{"compound": "an intermediate of the gas-phase reaction Mo(N(CH3)2)4 + cyclo[OSiH2OSiH2] → Mo(OSiH2OSiH2N(CH3)2)(N(CH3)2)3", "system": "singlet, with both the old and the new bonds; second reactant: a molecular model of a siloxane ring of two Si; surface modeled: silica", "method": "ωB97X-D3(BJ) (ωB97X-V for some structures)", "entropy at 298 K and 1 bar relative to the separated reactants [J/(mol K)]": -194.3}
{"compound": "Si2CN4", "space_group": "Aea2, orthorhombic", "system": "cobalt on the carbon site", "method": "r²SCAN", "remark": "this charge state isn't settled", "Bader charge of the Co atom (defect charge +1) [e]": 1.27, "Bader charge of the Co atom (defect charge -1) [e]": 0.92}
{"compound": "Si monomer on bare InAs(110)", "method": "transition-state theory on PBEsol with r²SCAN+rVV10's prefactor", "remark": "the same calculation in r2SCAN+rVV10 missed its lab check on barriers; the adatom is metastable, as it's lower once it enters or rearranges the surface", "rate per path of hopping in the easiest direction (25 °C) [s⁻¹]": 3.8, "rate per path of hopping in the easiest direction (100 °C) [s⁻¹]": 1100, "rate per path of hopping in the easiest direction (250 °C) [s⁻¹]": 670000, "rate per path of hopping in the easiest direction (400 °C) [s⁻¹]": 2.4e+07}
{"compound": "TiSi2", "space_group": "Fddd, orthorhombic", "system": "free-standing 1.24 nm thick (111) film, a the shortest and c the longest lattice parameter, 20-atomic-layer film, Si-terminated top and bottom by a cut 0.28 Å above the next Si layer, Cl coverage of 4.4 atoms/nm² as an ordered layer on the top face, temperature 300 K, transport direction [10-1]", "method": "RPBE on rescaled r²SCAN geometries", "remark": "not checked against measurements", "ballistic conductance per width (Fermi level shifted by -0.2 eV) [G₀/nm]": 6.30, "ballistic conductance per width (Fermi level shifted by -0.1 eV) [G₀/nm]": 6.03, "ballistic conductance per width (Fermi level shifted by +0.1 eV) [G₀/nm]": 5.76, "ballistic conductance per width (Fermi level shifted by +0.2 eV) [G₀/nm]": 5.67}
{"compound": "HCl-modified (2.8 nm⁻²) reconstructed a-SiO2 surface with free OH", "system": "recoil ejection of HCl from the surface, 0.7143 eV recoil of HCl as a whole along the outward surface normal, no covalent bonds to the surface, Cl 1.35 Å below the highest atom, 1.45 nm² cell, 0 K, single trajectory", "method": "r²SCAN molecular dynamics", "remark": "a learned potential made the glass", "magnetic moment within the HCl's atomic spheres (at 230.8 fs) [μB]": 0.00, "magnetic moment within the HCl's atomic spheres (at 278.8 fs) [μB]": 0.00, "magnetic moment within the HCl's atomic spheres (at 334.3 fs) [μB]": 0.00}
{"compound": "amorphous In-Zn oxide (In:Zn = 1:1)", "system": "H atom (of a hydroxyl; nearest O at 0.974 and 2.14 Å; its O has Zn at 2.04 Å (which has 4 O), Zn at 2.12 Å (4 O), In at 2.36 Å (5 O)) at interstitial H (charge -1; as a hydroxyl; nearest metals Zn at 2.3 Å, Zn at 2.5 Å, In at 2.8 Å, Zn at 3.3 Å and In at 3.3 Å)", "method": "HSE06 on r²SCAN geometries", "remark": "such values missed their lab check, which had only other elements; a learned potential made the glass; it may ionize in a larger cell; metals trap two of the electrons, and in HSE06 such forms are almost never as stable as charge +1", "quadrupole coupling C_Q of ²H [MHz]": 0.281, "field-gradient asymmetry η": 0.05}
{"compound": "interstitial H near the interface of ZrO2/SiO2 on Si(001)", "system": "2.1 Å into the amorphous SiO2 from interface 2, the first interface of SiO2 with ZrO2, bonded to 1 O at charge +1, bonded to 1 Zr at charge -1", "method": "HSE06", "remark": "one site in one model", "net spin moment (charge state +1) [μB]": 0.00, "length of the H atom's shortest bond, to O (charge state +1) [Å]": 0.970, "intrinsic atomic orbital (IAO) charge of the H atom (charge state +1) [e]": 0.41}
{"compound": "one Ga atom on free-standing monolayer 1T-HfSe2 with two Se vacancies, one in each face and as close as they can be", "method": "HSE06+rVV10 on r²SCAN+rVV10 geometries", "remark": "the same calculation in r2SCAN+rVV10 missed its lab check; the empty opening is metastable", "binding energy (at its deepest site, against the free atom, positive if bound) [eV]": 2.65, "energy relative to an adatom on the pristine sheet (at its deepest site) [eV]": -0.46}
{"compound": "Si(OH)2F–OSiH3 + H2O (aqueous Si–O cleavage, SiO2 cluster model)", "system": "no further explicit waters, etchant at 1 mol/L, associative path", "method": "ωB97M-V/SMD//B3LYP-D4", "remark": "this method missed its lab check; the change with temperature is unreliable", "Gibbs energy barrier at 80 °C (largest rise from the reactants or any minimum reached first) [kJ/mol]": 131.9, "log10 of the Eyring rate per bond in s⁻¹ (80 °C, in pure water)": -6.6, "Gibbs energy barrier at 160 °C (largest rise from the reactants or any minimum reached first) [kJ/mol]": 140.7, "log10 of the Eyring rate per bond in s⁻¹ (160 °C, in pure water)": -4.0}
{"compound": "diamond (Fd-3m) with Sb on 3.12% of the C sites (5.5×10²¹ cm⁻³)", "system": "periodic array of neutral dopants, at the undoped r2SCAN lattice, no spin-orbit coupling", "method": "HSE06 on r²SCAN geometries", "remark": "not checked against measurements", "Fermi level above the conduction band edge (undoped host with as many electrons in rigid bands) [eV]": 0.654, "density of states at the Fermi level (undoped host with as many electrons in rigid bands) [per eV per cm³]": 1.5e+22}
{"compound": "splitting of surface-bound SiH2Cl2 into surface-bound SiH2Cl and Cl on the Co/Si-terminated (100) face of CoSi already carrying 3.4 CH2CHCH2 adsorbates per square nanometer", "system": "surface cell area 1.17 nm²", "method": "harmonic transition-state theory on r²SCAN+rVV10//rev-vdW-DF2", "remark": "the same calculation in rev-vdW-DF2 missed its lab check on clean surfaces' barriers; the layer rearranges into a higher form than its reference, and a lower one may exist; an adsorbed state may be short-lived; it may split as it lands; the saddle has no imaginary mode on a rigid slab; the slab's lower magnetic state isn't used", "log10 of the forward rate constant in s⁻¹ (200 °C)": 7.2, "log10 of the forward rate constant in s⁻¹ (300 °C)": 8.2, "log10 of the forward rate constant in s⁻¹ (400 °C)": 8.8}
{"compound": "fluorine-passivated α-Al2O3(0001) with 15.3 fluorine atoms per nm²", "system": "ligand transfer F* + Si(CH3)3(OCH3) → OCH3* + SiF(CH3)3, which hands OCH3 to a top Al atom (originally bonded to 3 O and 3 F), 1.37 nm² surface cell", "method": "HSE06-D3(BJ)//r²SCAN+rVV10", "remark": "not checked against measurements; a surface atom is also pulled from its site", "reaction energy (from the separated reactants to the adsorbed products, before desorption) [eV]": 1.34}